DFT-HSE06 predicts that CoW2B2 [Immm] (r²SCAN geometry, a < b < c setting) has a ρ₀λ product along a (constant mean free path approximation) of 11.4 ×10⁻¹⁶ Ω m², a product of bulk resistivity and electron mean free path for current along b, with constant mean free path of 7.39 ×10⁻¹⁶ Ω m², a product of bulk resistivity and electron mean free path for current along c, with constant mean free path of 14.5 ×10⁻¹⁶ Ω m² and a resistivity times electron mean free path (same λ for all states, from the directional mean of the conductivity) of 10.3 ×10⁻¹⁶ Ω m².
DFT-r2SCAN predicts that IrYGe2 [Immm] (r²SCAN geometry, a < b < c setting) has a ρ₀λ product along a (constant mean free path approximation) of 13.4 ×10⁻¹⁶ Ω m², a product of bulk resistivity and electron mean free path for current along b, with constant mean free path of 52.2 ×10⁻¹⁶ Ω m², a product of bulk resistivity and electron mean free path for current along c, with constant mean free path of 44.9 ×10⁻¹⁶ Ω m² and a resistivity times electron mean free path (same λ for all states, from the directional mean of the conductivity) of 25.8 ×10⁻¹⁶ Ω m².
DFT-PBEsol gives Zn3Au6Sr2 [R-3c] (DFT-r2SCAN optimised crystal structure) a ρ₀λ product along a (constant mean free path approximation) of 17.9 ×10⁻¹⁶ Ω m², a product of bulk resistivity and electron mean free path for current along c, with constant mean free path of 16.6 ×10⁻¹⁶ Ω m² and a resistivity times electron mean free path (same λ for all states, from the directional mean of the conductivity) of 17.5 ×10⁻¹⁶ Ω m².
DFT-r2SCAN predicts that Ta4N5 [I4/m] (r2SCAN structure) has a ρ₀λ product along a (constant mean free path approximation) of 37.9 ×10⁻¹⁶ Ω m², a product of bulk resistivity and electron mean free path for current along c, with constant mean free path of 7.17 ×10⁻¹⁶ Ω m² and a resistivity times electron mean free path (same λ for all states, from the directional mean of the conductivity) of 15.6 ×10⁻¹⁶ Ω m².
r²SCAN + SOC gives GaSc3C [Pm-3m] (DFT-r2SCAN optimised crystal structure) (remark: its Fermi surface is small, so slight doping could change this greatly) a ρ₀λ product (constant mean free path approximation) of 253 ×10⁻¹⁶ Ω m².
DFT-r2SCAN predicts that YCBr [C2/m] (r2SCAN-optimized geometry with lattice parameters b < a < c) (remark: without dispersion, so weakly bound layers or chains may lie too far apart) has a resistivity times electron mean free path (same λ for all states, from the directional mean of the conductivity) of 26.8 ×10⁻¹⁶ Ω m².
LAK gives PdTiGe [P-62m] (DFT-r2SCAN optimised crystal structure) a ρ₀λ product along a (constant mean free path approximation) of 65.2 ×10⁻¹⁶ Ω m², a product of bulk resistivity and electron mean free path for current along c, with constant mean free path of 42.9 ×10⁻¹⁶ Ω m² and a resistivity times electron mean free path (same λ for all states, from the directional mean of the conductivity) of 55.6 ×10⁻¹⁶ Ω m².
DFT-HSE06 gives Ir3La7 [P63mc] (DFT-r2SCAN optimised crystal structure) a ρ₀λ product along a (constant mean free path approximation) of 34.6 ×10⁻¹⁶ Ω m², a product of bulk resistivity and electron mean free path for current along c, with constant mean free path of 22.2 ×10⁻¹⁶ Ω m² and a resistivity times electron mean free path (same λ for all states, from the directional mean of the conductivity) of 29.1 ×10⁻¹⁶ Ω m².